Within r²SCAN ΔSCF with a full core hole, the +0.5%-strained surface with H-Si-S-Si-OH dimer units is found to have an O 1s chemical shift of 0.01 eV and a ΔEB(Si 2p) of the left atom of 0.53 eV.
cubic titanium pyrophosphate [Pa-3] was studied in r2SCAN meta-GGA, where its mass density equals 2.73 g/cc, its energy relative to competing phases equals 26 meV atom⁻¹ and its atomization energy per atom equals 5.80 eV/atom. In experiments on TiP2O7 (cubic, Pa-3), the density is 3.106 g/cm³ (x-ray data).